Computed values

compound, space group, case, theory, remark, result
aluminum nitride (AlN), P63mc, "ordered alloy with Mn on 1 of 8 Al sites, wurtzite structure, neutral Al7MnN8 cell of symmetry P3m1, in shear on (10-10) along [-12-10], other stresses relaxed", r²SCAN, -, shear-induced dilatation at 1.4% shear strain 0.0 %; shear-induced dilatation at 3.5% shear strain -0.1 %; shear-induced dilatation at 7% shear strain -0.2 %; shear-induced dilatation at 10.5% shear strain -0.5 %; shear-induced dilatation at 14% shear strain -1.0 %; shear-induced dilatation at 17.5% shear strain -1.7 %
titanium nitride (TiN), Fm-3m, "in compression along [100], other stresses relaxed", r²SCAN, past the first instability in r2SCAN, change in volume when compressed to 14% strain -8.3 %; change in volume when compressed to 16% strain -9.2 %; change in volume when compressed to 18% strain -9.8 %; change in volume when compressed to 20% strain -10.7 %; change in volume when compressed to 22% strain -11.6 %; change in volume when compressed to 24% strain -11.9 %
Ru-Al compound RuAl, Pm-3m, "in tension along [110], other stresses relaxed", r²SCAN, "run without spin, though a magnetic state lies lower at the highest stress; past the first instability in r2SCAN", relative change in volume ΔV/V_0 under 17.5% tensile strain 10.6 %; relative change in volume ΔV/V_0 under 20% tensile strain 12.5 %; relative change in volume ΔV/V_0 under 22.5% tensile strain 14.3 %; relative change in volume ΔV/V_0 under 25% tensile strain 16.2 %; relative change in volume ΔV/V_0 under 27.5% tensile strain 18.0 %; relative change in volume ΔV/V_0 under 30% tensile strain 19.9 %
cobalt silicide (CoSi2), Fm-3m, "fluorite-type structure, in shear on (111) along [-1-12], other stresses relaxed", r²SCAN, past the first instability in r2SCAN, shear-induced dilatation at 14% shear strain 0.2 %; shear-induced dilatation at 17.5% shear strain 0.2 %; shear-induced dilatation at 21% shear strain 0.0 %; shear-induced dilatation at 24.5% shear strain -0.1 %; shear-induced dilatation at 28% shear strain -0.5 %; shear-induced dilatation at 31.5% shear strain -0.7 %
Si3N4, P63/m, "β-Si3N4-type structure, in tension along [0001], other stresses relaxed", r²SCAN, -, relative change in volume ΔV/V_0 under 1% tensile strain 0.6 %; relative change in volume ΔV/V_0 under 2.5% tensile strain 1.6 %; relative change in volume ΔV/V_0 under 5% tensile strain 3.1 %; relative change in volume ΔV/V_0 under 7.5% tensile strain 4.6 %; relative change in volume ΔV/V_0 under 10% tensile strain 6.0 %; relative change in volume ΔV/V_0 under 12.5% tensile strain 7.3 %
gallium arsenide (GaAs), F-43m, "ordered alloy with Al on 1 of 8 Ga sites, neutral Ga7AlAs8 cell of symmetry F-43m, in tension along [111], other stresses relaxed", r²SCAN, -, relative change in volume ΔV/V_0 under 15% tensile strain 11.8 %; relative change in volume ΔV/V_0 under 17.5% tensile strain 14.3 %
SiC, P63mc, "4H polytype, in tension along [10-10], other stresses relaxed", r²SCAN, -, relative change in volume ΔV/V_0 under 1% tensile strain 0.7 %; relative change in volume ΔV/V_0 under 2.5% tensile strain 1.9 %; relative change in volume ΔV/V_0 under 5% tensile strain 3.8 %; relative change in volume ΔV/V_0 under 7.5% tensile strain 5.8 %; relative change in volume ΔV/V_0 under 10% tensile strain 7.9 %; relative change in volume ΔV/V_0 under 12.5% tensile strain 10.1 %
cadmium telluride (CdTe), F-43m, "in tension along [111], other stresses relaxed", r²SCAN, -, relative change in volume ΔV/V_0 under 1% tensile strain 0.4 %; relative change in volume ΔV/V_0 under 2.5% tensile strain 1.1 %; relative change in volume ΔV/V_0 under 5% tensile strain 2.2 %; relative change in volume ΔV/V_0 under 7.5% tensile strain 3.4 %; relative change in volume ΔV/V_0 under 10% tensile strain 4.8 %; relative change in volume ΔV/V_0 under 12.5% tensile strain 6.3 %
gallium nitride (GaN), P63mc, "ordered alloy with Al on 1 of 2 Ga sites, wurtzite structure, neutral GaAlN2 cell of symmetry P3m1, Al fills whole (0001) planes, in shear on (10-10) along [-12-10], other stresses relaxed", r²SCAN, -, shear-induced dilatation at 1.4% shear strain 0.0 %; shear-induced dilatation at 3.5% shear strain 0.0 %; shear-induced dilatation at 7% shear strain -0.1 %; shear-induced dilatation at 10.5% shear strain -0.3 %; shear-induced dilatation at 14% shear strain -0.6 %; shear-induced dilatation at 17.5% shear strain -1.0 %
W, Im-3m, "under a constant hydrostatic pressure of 8 GPa, in tension along [111], other stresses relaxed, stress and strain counted from the hydrostatic state", r²SCAN, -, relative change in volume ΔV/V_0 under 1% tensile strain 0.4 %; relative change in volume ΔV/V_0 under 2.5% tensile strain 1.0 %; relative change in volume ΔV/V_0 under 5% tensile strain 1.9 %; relative change in volume ΔV/V_0 under 7.5% tensile strain 2.9 %; relative change in volume ΔV/V_0 under 10% tensile strain 3.9 %; relative change in volume ΔV/V_0 under 12.5% tensile strain 4.9 %
indium phosphide (InP), F-43m, "in compression along [111], other stresses relaxed", r²SCAN, -, change in volume when compressed to 12% strain -6.3 %; change in volume when compressed to 14% strain -7.3 %; change in volume when compressed to 16% strain -8.4 %; change in volume when compressed to 18% strain -9.4 %; change in volume when compressed to 20% strain -10.5 %; change in volume when compressed to 22% strain -11.5 %
Si, Fd-3m, "in shear on (111) along [-1-12], other stresses relaxed", r²SCAN, past the first instability in r2SCAN, shear-induced dilatation at 24.5% shear strain -1.4 %; shear-induced dilatation at 26.2% shear strain -1.7 %; shear-induced dilatation at 28% shear strain -2.1 %
Rh, Fm-3m, "under a constant hydrostatic tension of 2 GPa, in tension along [100], other stresses relaxed, stress and strain counted from the hydrostatic state", r²SCAN, "run without spin, though a magnetic state lies lower at the highest stress", relative change in volume ΔV/V_0 under 1% tensile strain 0.4 %; relative change in volume ΔV/V_0 under 2.5% tensile strain 1.1 %; relative change in volume ΔV/V_0 under 5% tensile strain 2.2 %; relative change in volume ΔV/V_0 under 7.5% tensile strain 3.4 %; relative change in volume ΔV/V_0 under 10% tensile strain 4.7 %
tungsten silicide (WSi2), I4/mmm, "C11b structure, in hydrostatic tension", r²SCAN, -, engineering volume strain ε_V at a direction-averaged linear strain of 0.8% 2.4 %; engineering volume strain ε_V at a direction-averaged linear strain of 2% 6.1 %; engineering volume strain ε_V at a direction-averaged linear strain of 4% 12.5 %; engineering volume strain ε_V at a direction-averaged linear strain of 6% 19.1 %; engineering volume strain ε_V at a direction-averaged linear strain of 8% 26.0 %
C, Fd-3m, "in compression along [110], other stresses relaxed", r²SCAN, -, change in volume when compressed to 12% strain -10.7 %; change in volume when compressed to 14% strain -12.6 %; change in volume when compressed to 16% strain -14.4 %; change in volume when compressed to 18% strain -16.2 %; change in volume when compressed to 20% strain -18.0 %; change in volume when compressed to 22% strain -19.1 %
Ge, Fd-3m, "ordered alloy with Si on 1 of 8 Ge sites, neutral Ge7Si cell of symmetry P-43m, in shear on (111) along [11-2], other stresses relaxed", r²SCAN, -, shear-induced dilatation at 35% shear strain -3.1 %